First-principles data

r2SCAN run on diamond cubic Si (#227), C on a lattice site next to a Co interstitial defect, charge 0, C2v symmetry, local vibrational mode: the highest of 3 found about its light atoms (remark: further local modes may be missing) finished: harmonic wavenumber = 636 cm-1, harmonic wavenumber (64-site cell, one k-point) = 634 cm-1, harmonic wavenumber (¹³C in place of ¹²C at the defect's C) = 616 cm-1, harmonic wavenumber (³⁰Si in place of ²⁸Si at a Si 1.98 Å from the defect's C) = 634 cm-1
ωB97X-D3(BJ) run on gaseous WOF⁻, triplet, anion of: fluorooxotungsten (remark: a ground state's spin is unsure) finished: harmonic wavenumber (mode 1 of 3 in ascending order) = 64 cm-1, harmonic wavenumber (mode 2 of 3 in ascending order) = 554 cm-1, harmonic wavenumber (mode 3 of 3 in ascending order) = 988 cm-1
r2SCAN run on monoclinic HfO2 (P21/c), interstitial C, charge +1, C1 symmetry, local vibrational mode: the highest of 2 (remark: its lab check passed, but had no case like this) finished: harmonic wavenumber = 1013 cm-1, harmonic wavenumber (¹³C in place of ¹²C at the defect's C) = 986 cm-1
RPBE at r²SCAN's lattice run on InGaZnO4 (P2/m), Mg on Zn's site next to interstitial H, Ga and Zn ordered in rows, charge +1, C1 symmetry, local vibrational mode: the 2nd highest of 3, a bend or wag of H across its bond to O finished: harmonic wavenumber = 865 cm-1
PBEsol run on amorphous SiO2 with 4.1 OH per nm², band of the Si-O stretch of OH bonded to Si (mixed with the motion of the slab's own bonds; bend of OH bonded to Si; the lower in wavenumber of 2 such; 3 modes per cell) at the reacting site after the step O-H* + HfCl4 → O-HfCl3* + HCl, 1.5 nm² cell (remark: such values missed their lab check in r2SCAN+rVV10; one small patch, and a learned potential made the glass; the product may have lower forms) finished: harmonic wavenumber (intensity-weighted mean) = 958 cm-1
RPBE at r²SCAN's lattice run on beta-Ga2O3 (C2/m), interstitial H next to interstitial O, charge -1, C1 but nearly Cs symmetry, local vibrational mode: the 2nd highest of 5, a bend or wag of H across its bond to O finished: harmonic wavenumber = 1066 cm-1
ωB97X-D3(BJ) run on gaseous SbClBr⁺, singlet, cation of: bromochloroantimony finished: harmonic wavenumber (mode 1 of 3 in ascending order) = 128 cm-1, harmonic wavenumber (mode 2 of 3 in ascending order) = 323 cm-1, harmonic wavenumber (mode 3 of 3 in ascending order) = 449 cm-1
ωB97X-D3(BJ) run on gaseous AlHFCl⁻, doublet, anion of: chlorofluorohydridoaluminium finished: harmonic wavenumber (mode 1 of 6 in ascending order) = 187 cm-1, harmonic wavenumber (mode 2 of 6 in ascending order) = 398 cm-1, harmonic wavenumber (mode 3 of 6 in ascending order) = 574 cm-1, harmonic wavenumber (mode 4 of 6 in ascending order) = 606 cm-1, harmonic wavenumber (mode 5 of 6 in ascending order) = 703 cm-1, harmonic wavenumber (mode 6 of 6 in ascending order) = 1710 cm-1
PBEsol run on otherwise H-terminated Ge(110), band of the scissor of SiH2 bonded to C and Ge (one mode per cell) at the reacting site after the step SiH3CH3(g) → SiH2CH3* + H* (at two bonded surface atoms (bare Ge and bare Ge)), 1.4 nm² per periodic cell (remark: the product may have lower forms) finished: harmonic wavenumber = 876 cm-1
rev-vdW-DF2 run on β-Si3N4(0001) covered with NH2 (6.0 nm⁻²) and NH (6.0 nm⁻²), band of the scissor of NH2 bonded to Si (2 modes per cell) at the reacting site before the step N-H* + SiMe3Cl → N-SiMe2Cl* + CH4, 1.5 nm² per periodic cell (remark: such values missed their lab check in r2SCAN+rVV10) finished: harmonic wavenumber (intensity-weighted mean) = 1479 cm-1
PBEsol run on hydroxyl-terminated α-Al2O3(0001) (15.3 μ-OH/nm²), band of the O-H stretch of OH bonded to two Al (the higher in wavenumber of 2 such; 7 modes per cell), 1.4 nm² per periodic cell (remark: such values missed their lab check in r2SCAN+rVV10) finished: harmonic wavenumber (intensity-weighted mean) = 3758 cm-1
ωB97X-D3(BJ) run on gaseous SiI2⁺, doublet, cation of: diiodosilylene finished: harmonic wavenumber (mode 1 of 3 in ascending order) = 90 cm-1, harmonic wavenumber (mode 2 of 3 in ascending order) = 341 cm-1, harmonic wavenumber (mode 3 of 3 in ascending order) = 508 cm-1
RPBE at r²SCAN's lattice run on 4H-SiC (#186), substitutional B on the Si site next to the C self-interstitial, 4H polytype, charge 0, Cs symmetry, local vibrational mode: the 2nd highest of 5 finished: harmonic wavenumber = 1059 cm-1
PBEsol at r²SCAN's lattice run on wurtzite GaN (P63mc), O on N's site next to interstitial H, charge 0, Cs symmetry, local vibrational mode: the 2nd highest of 4 finished: harmonic wavenumber = 1223 cm-1
ωB97X-D3(BJ) run on gaseous AlF(OH), name: fluoro(hydroxo)aluminium finished: harmonic wavenumber (mode 1 of 6 in ascending order) = 234 cm-1, harmonic wavenumber (mode 2 of 6 in ascending order) = 329 cm-1, harmonic wavenumber (mode 3 of 6 in ascending order) = 602 cm-1, harmonic wavenumber (mode 4 of 6 in ascending order) = 756 cm-1, harmonic wavenumber (mode 5 of 6 in ascending order) = 904 cm-1, harmonic wavenumber (mode 6 of 6 in ascending order) = 3957 cm-1
RPBE at r²SCAN's lattice run on zincblende GaAs, substitutional P on the Ga site, charge +1, Td symmetry, local vibrational mode: the only one, 3-fold degenerate (remark: the cell may be too small; may lie within the host's longitudinal optical band) finished: harmonic wavenumber (64-site cell, one k-point) = 303 cm-1
r2SCAN run on zincite (ZnO), H interstitial defect, charge +1, C3v symmetry, local vibrational mode: the 3rd highest of 3, mostly of atoms other than the defect's H, in a phonon gap (remark: its lab check passed, but had no case like this) finished: harmonic wavenumber = 335 cm-1, harmonic wavenumber (D in place of the defect's H) = 328 cm-1, harmonic wavenumber (¹⁸O in place of ¹⁶O at an O 0.97 Å from the defect's H) = 322 cm-1
rev-vdW-DF2 run on Si0.5Ge0.5(100)-(2×1), with one H on each dimer atom, band of the bend of SiH bonded to three Ge (2 modes per cell) at the reacting site before the step Si-H* + HfCl4 → Si-HfCl3* + HCl, 1.2 nm² cell (remark: one random arrangement of the alloy) finished: harmonic wavenumber (intensity-weighted mean) = 574 cm-1
PBEsol run on bare (110)-oriented Mo, band of the in-plane vibration of H bonded to three Mo (the lower in wavenumber of 2 such; one mode per cell) at the reacting site before the step Br* + H* → HBr (earlier: HBr dissociates at a bond to H), 1.1 nm² per periodic cell (remark: such values missed their lab check in r2SCAN+rVV10) finished: harmonic wavenumber = 816 cm-1
rev-vdW-DF2 run on bare (0001)-oriented Ru, band of the up-and-down vibration of H bonded to three Ru (mixed with the rock of CH3 bonded to O; one mode per cell) at the reacting site before the step OMe* + H* → MeOH (earlier: MeOH dissociates at a bond to H), 1.0 nm² per periodic cell (remark: such values missed their lab check in r2SCAN+rVV10) finished: harmonic wavenumber = 1126 cm-1
r²SCAN+rVV10 run on AlN(10-10) with NH2 and H coadsorbed one per site on all first-layer Al and N atoms respectively, band of the rock of CH3 bonded to N (mixed with the rock of CH3 bonded to C; the 2nd highest in wavenumber of 3 such; 5 modes per cell) at the reacting site after the step N-H* + Hf(NEtMe)4 → N-Hf(NEtMe)3* + HNEtMe, 0.9 nm² per periodic cell (remark: noisy force constants; the product may have lower forms) finished: harmonic wavenumber (intensity-weighted mean) = 1135 cm-1, harmonic wavenumber with D in place of H = 964 cm-1
PBEsol run on h-BN, H interstitial defect, at the measured lattice, charge -1, C3v symmetry, local vibrational mode: the only one, mainly a stretch of B-H finished: harmonic wavenumber = 2464 cm-1